{"compound": "cubic LuFe2", "space_group": "Fd-3m", "method": "PBEsol", "a-axis lattice constant [Å]": 7.004, "measured": "a = 7.217 Å (MgCu2 type)"}